- 4H-SiC (P63mc), Al on Si's site next to a vacancy of C, on the hexagonal site of C and the quasi-cubic site of Si, net spin 1 μB at charge 0 and 0 μB at charge -1: HISS (remark: the spin is unsure; from an extrapolated curve; such barriers missed their lab check, and real ones can be far lower) height of the crossing point above the initial-state minimum in the configuration coordinate diagram, hole capture at q = -1 2.36 eV
- beta-Ga$_{2}$O$_{3}$, Li replacing Ga adjacent to an O vacancy defect (Li$_\text{Ga}$–Vac$_\text{O}$), charge +2, spin 1, on the Ga site with 4 O at a mean 1.84 Å and the O site with 3 Ga at a mean 1.91 Å, about Cs symmetry: hybrid DFT (HSE06) total gallium spin population -0.04 electrons, total lithium spin population -0.01 electrons, total oxygen spin population 2.05 electrons
- reconstructed amorphous SiO$_{2}$ with OH, then OH replaced by Cl at 0.7 per nm², recoil ejection of Cl from the surface, momentum imparted along the outward normal to Cl lying 0.81 Å below the uppermost atom and held to the surface by 1 Cl-Si bond, 1.45 nm² surface cell at 0 K: r²SCAN+rVV10 on r²SCAN geometries (remark: not checked against measurements; a learned potential made the glass) energy to remove a neutral Cl atom to infinity without relaxation 5.11 eV
- clean hexagonal La$_{2}$O$_{3}$(0001) surface after substitution of 5.8 O nm⁻² by 2 Cl each, reaction O(surface) + 2 HCl(g) → 2 Cl(surface) + H2O(g), surface area of 1.20 nm² per cell: HSE06//r²SCAN+rVV10 (remark: not checked against measurements; a rebuilt layer, which a real surface needn't reach) mean reaction energy between zero coverage and this coverage -2.90 eV, ΔE$_{r}$ averaged over the coverage interval starting at 3.3 nm⁻² and ending at this coverage -2.64 eV
- loss of the hmds ligand from gas-phase AlCl₂(hmds) to give AlCl₂, hmds: bis(trimethylsilyl)amido: PBE0-D3(BJ)//ωB97X-D3(BJ) (remark: not checked against measurements) BDE(0 K) 4.70 eV
- O_i near the a-ZrO$_{2}$/a-Al$_{2}$O$_{3}$ interface, distance to interface 1 = 5.3 Å, in a-ZrO$_{2}$, CN(Zr) = 3 at q = +2, CN(Zr) = 3 at q = -2: hybrid DFT (HSE06) (remark: one site in one model; its depth differs with its charge; this method missed its lab check) isotropic HFCC (17O) of the atom with the largest spin population, charge state -1 -54.6 MHz
- interstitial B in the subsurface of Si-terminated NiSi$_{2}$(111), B in its lowest-energy position at 2.58–5.16 Å depth, 2.0 atoms nm⁻²: rev-vdW-DF2 Δr$_{max}$ (host atoms) 0.96 Å, host strain energy E$_{strain}$ 1.80 eV
- non-crystalline In–Ga–Zn oxide with [In]:[Ga]:[Zn] = 4:1:1, O atom (bonded to 4 In; 2.82 Å from the defect) at interstitial H (charge -1; as a hydroxyl; nearest metals Zn at 2.5 Å, In at 2.5 Å, In at 2.7 Å, In at 2.8 Å and In at 3.0 Å): DFT (r2SCAN) (remark: not checked against measurements; a learned potential made the glass; metals trap two of the electrons, and in HSE06 such forms are almost never as stable as charge +1; includes a lasting rearrangement of the glass; without the cell's charged background, about 0.2 eV higher per unit of positive charge; with the core hole its sign may differ) initial-state oxygen 1s core-electron binding energy minus its mean value in the film without defects -0.06 eV, initial-state O 1s core-level binding energy shift relative to the same atom in the defect-free structure 0.03 eV
- clean GaAs(110), reaction Sb(CH3)3(g) → Sb(CH3)2* + CH3* (dissociative adsorption; Sb(CH3)2 goes to the As atom and CH3 to the Ga atom) at two bonded surface atoms (bare Ga and bare As), 1.35 nm² cell: rev-vdW-DF2//r²SCAN+rVV10 (remark: not checked against measurements) E$_{ads}$ of the unreacted molecule (negative = bound) -0.91 eV, energy of reaction, from isolated reactants to product -1.14 eV
- bare Pt(111) surface, F atom (bonded to Pt of the surface; one of 2 alike) of reacted F2 (split into 2 × F (on Pt)), areal coverage of 0.94 per square nanometer: RPBE ΔSCF on r²SCAN+rVV10 geometries (remark: not checked against measurements; other products may be lower) F 1s XPS BE shift (ref. F bonded to F in F$_{2}$ gas, adsorbate-free surface WF added) -9.76 eV
- amorphous In-Zn oxide (In:Zn = 5:1), O atom (bonded to 3 In at 2.09 to 2.25 Å), defect-free, quenched sample 5: r²SCAN with semicore states (remark: such values missed their lab check; a learned potential made the glass) electric quadrupole coupling constant C_Q of the O-17 nucleus 3.65 MHz
- polar o-Hf$_{0.5}$Zr$_{0.5}$O$_{2}$ co-doped on the cation sublattice with Al (3.12%) and P (3.12%), zero stress, one Hf$_{15}$Zr$_{15}$AlPO$_{64}$ SQS supercell, coherent switching, oxygen moving across the cation planes, Pbcm pathway: DFT-PBEsol (remark: the same calculation in r2SCAN+rVV10 missed its lab check; real films switch at far lower fields) intrinsic coercive field for forward switching, from the steepest slope of the energy path 24.1 MV/cm, E$_{c}$,int from the path's maximum slope, backward direction 24.9 MV/cm
- SiO$_{2}$/Si(110), O atom (bonded to 2 Si at 1.60 to 1.65 Å with an angle of 159°; 2.9 Å from the defect's centre; 0.4 Å into the amorphous SiO2 from the interface) at interstitial H (charge -1; 1.1 Å into the amorphous SiO2 from the interface) in a stack: HSE06 ΔSCF (remark: atoms' shifts narrowly missed their lab check; one small model of the interface) change in the same atom's O 1s binding energy on introducing the defect -0.53 eV
- the reaction HCl* → Cl* + H* on Si-terminated PtSi(011) (axes b < a < c) precovered with 7.6 Pt per nm², 1.58 nm² cell: rev-vdW-DF2 (remark: the layer has a lower arrangement that the search missed; the saddle has no imaginary mode on a rigid slab) Cl-H bond length in the transition state (breaking bond) 1.45 Å, Q$_{ads}$^TS (Bader, net) -0.04 e, ZPE correction to E$_{a}$,fwd -0.03 eV
- Ir(111), with a quarter layer of O in fcc hollows (2×2), Cl atom (bonded to Si; one of 2 alike) of intact adsorbed SiMeCl3, coverage 0.98 per nm²: r²SCAN ΔSCF on r²SCAN+rVV10 geometries (remark: not checked against measurements; at best metastable, as a reacted form is lower; the hole is probably overscreened in this small cell; a charge-transfer final state, so the main line may lie higher) core-level Cl 2p3/2 binding-energy shift (relative to Cl bonded to Si in gaseous SiMeCl3, after adding the adsorbate-free surface's work function) -0.51 eV, final-state (screening) part of the Cl 2p3/2 shift (relative to Cl bonded to Si in gaseous SiMeCl3, after adding the adsorbate-free surface's work function) -1.33 eV
- reaction RhCl(CO)$_{2}$* → Rh(CO)$_{2}$* + Cl* on Si-terminated MnP-type RhSi(011) (axes b < a < c) precovered with 20.2 Rh per nm², in-plane cell area 1.58 nm²: r²SCAN+rVV10//rev-vdW-DF2 (remark: the same calculation in rev-vdW-DF2 missed its lab check on clean surfaces' barriers; the surface itself rearranges) E$_{TS}$ relative to the gas-phase reactant -5.36 eV
- reaction Mo(CH2CHCH2)Cp(CO)2* → Mo(cyclo[CCHCHCHCH])(CH2CHCH2)(CO)2* + H* on Mo(321) precovered with 6.6 CO per nm², in-plane cell area 1.67 nm²: optB88-vdW//rev-vdW-DF2 (remark: the same calculation in rev-vdW-DF2 missed its lab check on clean surfaces' barriers; the barrier may be far too high, as the path may not begin at the reactant's lowest pose; the barrier may be too low, as DFT didn't follow the whole path; the clean surface was searched harder than the layer) transition-state energy relative to that on the clean surface, both referenced to the gas phase 2.14 eV
- non-crystalline In–Ga–Zn oxide with [In]:[Ga]:[Zn] = 2:1:3, metal with a share of the trapped electrons at an O vacancy holding one H (charge -1; with two electrons trapped on metals): DFT (r2SCAN) (remark: such values missed their lab check; a learned potential made the glass; most sites may ionize in a larger cell; some sites aren't minima in HSE06; some sites include a lasting rearrangement of the glass; most sites are probably less stable than at charge +1) absolute ⁶⁷Zn C_Q (mean of 10 sites where that metal is Zn) 21.7 MHz, min abs(C_Q) of ⁶⁷Zn over 10 sites where the atom is Zn 12.2 MHz, maximum absolute nuclear quadrupole coupling constant C_Q of zinc-67 among 10 sites where that atom is zinc 38.2 MHz, 1σ spread in the magnitude of C_Q(⁶⁷Zn) across 10 Zn sites 8.3 MHz
- Si(100)-(2×1) with 0.5 ML NH$_{2}$ and 0.5 ML H (one of each on every dimer, NH$_{2}$ all on one side of the row), band of the rock of CH3 bonded to N (mixed with the rock of CH3 bonded to C; rock of CH2 bonded to C and N; the higher in wavenumber of 2 such; 3 modes per cell) at the reacting site after the step N-H* + Hf(NEtMe)4 → N-Hf(NEtMe)3* + HNEtMe, in-plane cell area of 1.2 nm²: DFT-PBEsol (remark: not checked against measurements; the product may have lower forms) infrared intensity I$_{⊥}$ (per cell, field perpendicular to the surface plane) 7.3 km/mol
- gaseous IMe, name: 1,3-dimethylimidazol-2-ylidene: G0W0@ωB97X-D3(BJ)//ωB97X-D3(BJ) binding energy of occupied level 1, counted from the highest, with levels of like energy grouped 8.5 eV, binding energy of occupied level 2, counted from the highest, with levels of like energy grouped 8.7 eV, binding energy of occupied level 3, counted from the highest, with levels of like energy grouped 9.9 eV, binding energy of occupied level 4, counted from the highest, with levels of like energy grouped 13.3 eV, binding energy of occupied level 5, counted from the highest, with levels of like energy grouped 13.5 eV, binding energy of occupied level 6, counted from the highest, with levels of like energy grouped 13.8 eV
- cleavage by H$_{2}$O$_{2}$ in water, with no O-O bond breaking in the H$_{2}$O$_{2}$, of the Ge-O bond of the SiGe-oxide cluster model Ge(OH)F$_{2}$-OSiH$_{3}$, associative attack at 1 molar etchant, with 3 more water molecules included explicitly: r²SCAN-D4/SMD//B3LYP-D4 (remark: this method missed its lab check; no saddle was found, so a constrained structure stands in for it; in ωB97M-V/SMD it lies below a neighboring minimum, so is no barrier from that side) G$_{rel}$ of the 1st TS (forming Ge–O bond, 25 °C, zero at separated reactants) 18.7 kJ/mol
- hydroxylated α-Al$_{2}$O$_{3}$(0001) (5.1 terminal OH nm⁻², 5.1 bridging OH nm⁻²), reaction O-H* + MgCp2 → O-Mg(C5H5)* + CpH (first ligand exchange), in-plane supercell area of 1.37 nm²: rev-vdW-DF2//r²SCAN+rVV10 (remark: not checked against measurements) E$_{rxn}$ at the preferred site among those considered (non-interacting reactants to non-interacting products) -1.84 eV
- C substituting for O, with extra H, close to the interface of amorphous Al$_{2}$O$_{3}$ with bixbyite-type In$_{2}$O$_{3}$(001), distance to interface 1: 6.2 Å, bixbyite In$_{2}$O$_{3}$ side: DFT (r2SCAN) (remark: one site in one model; shallow levels aren't counted; the passivant doesn't stay bonded at the defect; includes a wider rearrangement of the stack; its depth differs with its charge) stable defect charge at E$_{F}$ = 0, with E$_{F}$ measured from the VBM of bixbyite In$_{2}$O$_{3}$ 7 e, stable charge state with the Fermi level at the conduction band minimum of bixbyite In$_{2}$O$_{3}$ 3 e
- clean nickel (111) surface, ordered monolayer of the thiol C6HF5S (R-SH → RS* + ½ H2, R = pentafluorophenyl), surface density 2.75 molecules per nm², 1 in each cell: r²SCAN+rVV10 on rev-vdW-DF2 geometries (remark: this kind of calculation missed its lab check; such changes were mostly too negative; a lower structure may have been missed) work function change upon coating -0.27 eV